* Sc2C (space group Fd-3m): MS-PBEl E_form -0.52 eV atom⁻¹
* LaYPdGa (space group Amm2): MACE-MPA-0 (machine-learned potential) (remark: doubtful: it relaxed to a cell whose proportions differ from the given one's by over 8%) E_form -0.71 eV atom⁻¹
* Ba2NiTeO6 (space group Fm-3m): DFT-LDA (remark: not the ground state; doubtful: it includes the strain energy of another functional's geometry) E_form -2.17 eV atom⁻¹
* A15 V3Sb (space group Pm-3n): r2SCAN meta-GGA E_form -0.28 eV atom⁻¹